DFT results

Ti3SnN (Cmcm), neutral Sn vacancy, 30-atom cell
functional: HSE06
mean density of states in a window of roughly ±0.4 eV centred on E_F: 0.484 states/eV per atom

RbKBrI (P4/mmm), selenium replacing iodine, substituted fraction x = 1/8
functional: PBEsol
substitutional energy: 2.65 eV

lead sulphite (P21/m), (010) slab, 10.6 Å thick
functional: MACE-MPA-0 (machine-learned potential)
surface formation energy: 0.23 J m-2

In2PAs (P-6m2), (11-20) surface, 3.9 Å film
functional: MS-B86bl
calculated electronic band gap: 0.00 eV

Cu2ZnSnSe2Te2 (Fmm2), neutral zinc-on-copper antisite, 32-atom supercell
functional: LDA
mean density of states in a window of roughly ±0.4 eV centred on E_F: 0.209 states/eV per atom

Ti2Cr2CN3 (R-3m)
functional: MACE-MPA-0 (machine-learned potential)
V/N: 8.9 Å³ per atom

Li4SrAs2 (R-3m), (11-20) slab, 8.7 Å thick
functional: SCAN
CBM depth below vacuum: 2.42 eV

NaIBr2 (P63/mmc)
functional: PBEsol
remark: without LO-TO splitting
highest-frequency Γ mode without LO–TO splitting: 211 cm^-1